First-principles data

PtMnYP₂ (space group I4̄m2, No. 119) / HSE06 / DOS near E_F (about ±0.2 eV): 0.263 states/eV per atom
SbAl₇P₂As₆ (space group Pm, No. 6) / HSE06 (remark: doubtful) / harmonic mean of the directional hole effective masses: 0.569 m0
NiCaOS (space group Cmc2₁, No. 36) / PBEsol+DMFT / maximum dynamically screened moment of a d shell in the paramagnetic state: 0.714 μB / highest instantaneous on-site magnetic moment of the d electrons: 1.282 μB / mass enhancement factor: 2.296
Cr₂MoGe (space group Ama2, No. 40), at 9 GPa / r²SCAN / maximum distance from Cr to its first-shell neighbors: 2.885 Å / relative change in volume ΔV/V_0: -3.281 %
Sn2HfO4 (space group P42/mbc) / GGA-PBEsol / elastic stiffness constant C13: 30.59 GPa / elastic stiffness constant C33: 169.1 GPa / elastic stiffness constant C44: 21.15 GPa / VRH Poisson's ratio: 0.381
NaIn4I5 (space group R-3m) / PBEsol0 / incompressibility: 17 GPa
VRuCoGa (space group P4mm) / r²SCAN / DOS near E_F (about ±0.2 eV): 0.569 states/eV per atom / mean Fermi speed: 1.960 10⁵ m/s / near-E_F spin polarization: 83.38 % / Voigt–Reuss–Hill shear modulus: 102.2 GPa / Young's modulus E in the Hill approximation: 264.3 GPa / elastic stiffness constant C11: 346.3 GPa
CoCuSn6 (space group R-3) / HSE06 / DOS near E_F (about ±0.2 eV): 0.454 states/eV per atom